PBEsol predicts that vacancy-compensated Y-doped Pca2₁ HfO$_{2}$, Y on 12.5% of cation sites and vacancies on 3.12% of O sites (polar-phase (111) in-plane lattice, ε$_{∥}$ = +2%, this phase in its lowest-energy epitaxial orientation, single quasirandom Hf$_{28}$Y$_{4}$O$_{62}$ supercell) (remark: not checked against measurements) has a minimum pseudocubic lattice parameter of 5.102 Å, a b$_{pc}$ (a$_{pc}$ ≤ b$_{pc}$ ≤ c$_{pc}$) of 5.130 Å and a longest pseudocubic lattice constant of 5.266 Å.
PBEsol gives HfO$_{2}$ in the orthorhombic Pbcn structure with 9.38% Y and 9.38% V substitution on the cation sublattice (unstressed, disorder represented by a single Hf$_{26}$Y$_{3}$V$_{3}$O$_{64}$ quasirandom cell) (remark: not checked against measurements) a minimum pseudocubic lattice parameter of 4.915 Å, a b$_{pc}$ (a$_{pc}$ ≤ b$_{pc}$ ≤ c$_{pc}$) of 5.170 Å and a longest pseudocubic lattice constant of 5.666 Å.
r²SCAN gives tetragonal (P42/nmc) HfO2 with Y on 6.25% of the cation sites and V on 6.25% of the cation sites (stress-free, one quasi-random Hf28Y2V2O64 cell) (remark: not checked against measurements; the tetragonal cell is distorted, and is tetragonal only on average) a minimum pseudocubic lattice parameter of 5.071 Å, a b$_{pc}$ (a$_{pc}$ ≤ b$_{pc}$ ≤ c$_{pc}$) of 5.087 Å and a longest pseudocubic lattice constant of 5.221 Å.
r²SCAN predicts that In-doped antipolar orthorhombic Pbca HfO$_{2}$ with 6.25% In on the cation sites and 1.56% charge-compensating O vacancies on the O sites (polar-phase (111) in-plane lattice, ε$_{∥}$ = -2%, this phase in its lowest-energy epitaxial orientation, single quasirandom Hf$_{30}$In$_{2}$O$_{63}$ supercell) (remark: not checked against measurements) has a minimum pseudocubic lattice parameter of 4.984 Å, a b$_{pc}$ (a$_{pc}$ ≤ b$_{pc}$ ≤ c$_{pc}$) of 5.027 Å and a longest pseudocubic lattice constant of 5.201 Å.
LDA gives orthorhombic antipolar ZrO$_{2}$ (space group No. 61, Pbca) containing magnesium on 3.12% and niobium on 6.25% of its cation sites (unstressed, disorder represented by a single Zr$_{29}$Nb$_{2}$MgO$_{64}$ quasirandom cell) (remark: not checked against measurements) a minimum pseudocubic lattice parameter of 4.971 Å, a b$_{pc}$ (a$_{pc}$ ≤ b$_{pc}$ ≤ c$_{pc}$) of 5.020 Å and a longest pseudocubic lattice constant of 5.197 Å.
r²SCAN gives polar orthorhombic ZrO$_{2}$ (space group Pca2₁) (lattice-matched to the polar phase's (011) plane under +1% biaxial strain, in its own preferred orientation by energy) (remark: not checked against measurements) a minimum pseudocubic lattice parameter of 5.073 Å, a b$_{pc}$ (a$_{pc}$ ≤ b$_{pc}$ ≤ c$_{pc}$) of 5.106 Å and a longest pseudocubic lattice constant of 5.339 Å.
LDA predicts that (Y, Gd)-codoped ZrO$_{2}$ in the antipolar Pbca structure (3.12% and 3.12% cation substitution, respectively, with compensating vacancies at 1.56% of O sites) (unstressed, disorder represented by a single Zr$_{30}$YGdO$_{63}$ quasirandom cell) (remark: not checked against measurements) has a minimum pseudocubic lattice parameter of 5.004 Å, a b$_{pc}$ (a$_{pc}$ ≤ b$_{pc}$ ≤ c$_{pc}$) of 5.060 Å and a longest pseudocubic lattice constant of 5.222 Å.
PBEsol gives vacancy-compensated Ga-doped Pca2₁ ZrO$_{2}$, Ga on 6.25% of cation sites and vacancies on 1.56% of O sites (polar-phase (111) in-plane lattice, ε$_{∥}$ = -1%, this phase in its lowest-energy epitaxial orientation, single quasirandom Zr$_{30}$Ga$_{2}$O$_{63}$ supercell) (remark: not checked against measurements; the best-oriented polar phase is strongly distorted) a minimum pseudocubic lattice parameter of 5.034 Å, a b$_{pc}$ (a$_{pc}$ ≤ b$_{pc}$ ≤ c$_{pc}$) of 5.060 Å and a longest pseudocubic lattice constant of 5.238 Å.
r2SCAN+rVV10 predicts that Hf$_{0.5}$Zr$_{0.5}$O$_{2}$ in the orthorhombic Pbcn structure with 3.12% Ca and 6.25% Ta substitution on the cation sublattice (unstressed, disorder represented by a single Zr$_{15}$Hf$_{14}$Ta$_{2}$CaO$_{64}$ quasirandom cell) (remark: not checked against measurements) has a minimum pseudocubic lattice parameter of 4.943 Å, a b$_{pc}$ (a$_{pc}$ ≤ b$_{pc}$ ≤ c$_{pc}$) of 5.210 Å and a longest pseudocubic lattice constant of 5.705 Å.
r2SCAN+rVV10 gives HfO$_{2}$ in the orthorhombic Pbcn structure with 3.12% Ba and 3.12% W substitution on the cation sublattice (unstressed, disorder represented by a single Hf$_{30}$BaWO$_{64}$ quasirandom cell) (remark: not checked against measurements) a minimum pseudocubic lattice parameter of 4.921 Å, a b$_{pc}$ (a$_{pc}$ ≤ b$_{pc}$ ≤ c$_{pc}$) of 5.214 Å and a longest pseudocubic lattice constant of 5.714 Å.
r2SCAN+rVV10 gives vacancy-compensated Sc-doped Pca2₁ Hf$_{0.5}$Zr$_{0.5}$O$_{2}$, Sc on 12.5% of cation sites and vacancies on 3.12% of O sites (polar-phase (111) in-plane lattice, ε$_{∥}$ = -2%, this phase in its lowest-energy epitaxial orientation, single quasirandom Hf$_{14}$Zr$_{14}$Sc$_{4}$O$_{62}$ supercell) (remark: not checked against measurements; the best-oriented polar phase is strongly distorted) a minimum pseudocubic lattice parameter of 5.032 Å, a b$_{pc}$ (a$_{pc}$ ≤ b$_{pc}$ ≤ c$_{pc}$) of 5.059 Å and a longest pseudocubic lattice constant of 5.163 Å.
r2SCAN+rVV10 predicts that tetragonal (P42/nmc) HfO2 with Se on 1.56% of the anion sites (stress-free, Hf32O63Se cell) (remark: not checked against measurements; the tetragonal cell is distorted, and is tetragonal only on average) has a minimum pseudocubic lattice parameter of 5.085 Å, a b$_{pc}$ (a$_{pc}$ ≤ b$_{pc}$ ≤ c$_{pc}$) of 5.108 Å and a longest pseudocubic lattice constant of 5.257 Å.
HSE06 predicts that monoclinic (P21/c) ZrO2 with Mg on 3.12% of the cation sites, compensating vacancies on 1.56% of the O sites and uncompensated vacancies on 1.56% of the O sites (stress-free, one quasi-random Zr31MgO62 cell) (remark: not checked against measurements) has a minimum pseudocubic lattice parameter of 5.152 Å, a b$_{pc}$ (a$_{pc}$ ≤ b$_{pc}$ ≤ c$_{pc}$) of 5.185 Å and a longest pseudocubic lattice constant of 5.318 Å.
HSE06 predicts that monoclinic P21/c Hf$_{0.75}$Zr$_{0.25}$O$_{2}$ doped with 3.12% Ti on the cation sites (unstressed, disorder represented by a single Hf$_{23}$Zr$_{8}$TiO$_{64}$ quasirandom cell) (remark: not checked against measurements) has a minimum pseudocubic lattice parameter of 5.123 Å, a b$_{pc}$ (a$_{pc}$ ≤ b$_{pc}$ ≤ c$_{pc}$) of 5.170 Å and a longest pseudocubic lattice constant of 5.303 Å.
r2SCAN+rVV10 predicts that vacancy-compensated Ba-doped Pca2₁ ZrO$_{2}$, Ba on 6.25% of cation sites and vacancies on 3.12% of O sites (polar-phase (111) in-plane lattice, ε$_{∥}$ = +2%, this phase in its lowest-energy epitaxial orientation, single quasirandom Zr$_{30}$Ba$_{2}$O$_{62}$ supercell) (remark: not checked against measurements; the best-oriented polar phase is strongly distorted) has a minimum pseudocubic lattice parameter of 5.106 Å, a b$_{pc}$ (a$_{pc}$ ≤ b$_{pc}$ ≤ c$_{pc}$) of 5.181 Å and a longest pseudocubic lattice constant of 5.309 Å.
LDA gives the P21/c monoclinic phase of ZrO$_{2}$ with Tb dopants at 12.5% of cation sites and charge-neutralizing O vacancies at 3.12% of sites (unstressed, disorder represented by a single Zr$_{28}$Tb$_{4}$O$_{62}$ quasirandom cell) (remark: not checked against measurements) a minimum pseudocubic lattice parameter of 5.137 Å, a b$_{pc}$ (a$_{pc}$ ≤ b$_{pc}$ ≤ c$_{pc}$) of 5.195 Å and a longest pseudocubic lattice constant of 5.276 Å.